First-principles data

[MACE-MPA-0 (machine-learned potential)] rhombohedral Y₂Sc₂InN₅ in R3m, neutral Sc on the Y site (site 1 of 2), 30-atom supercell, referenced to the pure elements: defect formation enthalpy ΔH_f = -0.41 eV
[r2SCAN+rVV10] orthorhombic Rh₂CoNiTi₂Al₂ in Cmmm: DOS within ~0.4 eV of E_F = 0.566 states/eV per atom, spin polarization near the Fermi level = 23.21 %